Calculated properties

With PET-OMAD-S (machine-learned potential), we obtain for ZrNbSi$_2$Sb$_2$ (P4mm) a shear modulus (Hill average) of 85.13 GPa, a Young's modulus (Hill average) of 207.1 GPa, an elastic constant C11 of 198.4 GPa, an elastic constant C12 of 83.65 GPa, an elastic constant C13 of 76.03 GPa and an elastic constant C33 of 227.1 GPa.

Calculations on Hf4Fe3Rh (Pmmm) with DFT-PBEsol yield a volume of 15 Å³ per atom.

With DFT (r2SCAN), we obtain for NdRh6Ge4 (P-6m2) a reflectance at 589 nm of 52.49 %, a refractive index at 589 nm of 3.368, an extinction coefficient at 589 nm of 3.046, a refractive index at 193 nm of 1.769 and an extinction coefficient at 193 nm of 1.987.

With DFT-PBEsol, we obtain for Hg$_3$Zn$_5$S$_6$Te$_2$ (P3m1) (+0.5% uniaxial strain along [0001]) a calculated band gap of 0.0 eV.

Calculations on ZrW2O8 (P-3m1) with HSE06+D3 yield a calculated smallest direct gap of 5.113 eV and a hole mass (harmonic mean over directions) of 3.852 m_e. When ZrW2O8 (P213) is measured, the band gap is 4.0 eV (powder).

With MGGAC, we obtain for Fe$_2$CoNiB$_4$ (Amm2) (+1% biaxial strain in the (010) plane) a net magnetic moment of 0.4 μB per atom.

Calculations on C$_7$H$_3$F$_2$As (P2$_1$/m) with DFT (LDA) yield a mean electron effective mass of 2.78 electron masses.

With MACE-MPA-0 (machine-learned potential), we obtain for Pb$_7$Sn$_2$ (P-31m) an elastic constant C44 of 8.49 GPa, a Poisson's ratio (Hill average) of 0.395, a longitudinal speed of sound in a polycrystal of 2.328 km/s, a transverse speed of sound in a polycrystal of 0.971 km/s and an elastic Debye temperature of 104.5 K.

Calculations on ordered In$_{0.5}$Ga$_{0.5}$P (P3m1) (-3% biaxial strain in the (0001) plane) with PET-OMAD-S (machine-learned potential) yield a volume of 22 Å³ per atom.

Calculations on IrCo$_5$Ag$_2$ (Amm2) (-1% uniaxial strain along [001]) with hybrid DFT (HSE06) yield a net magnetic moment of 1.4 μB per atom.

Calculations on In8As7Sb (P-4m2) (+3.6% biaxial strain in the (001) plane) with SevenNet-0 (machine-learned potential) yield an energy relative to the unstrained cell of 12.37 meV/atom and a mean in-plane stress, positive in tension of 1.783 GPa.

With PET-OMat-S (machine-learned potential), we obtain for V$_3$Ag$_2$ (I4/mmm) an elastic constant C44 of 47.29 GPa, a Poisson's ratio (Hill average) of 0.369, a longitudinal speed of sound in a polycrystal of 4.582 km/s, a transverse speed of sound in a polycrystal of 2.090 km/s and an elastic Debye temperature of 282.6 K.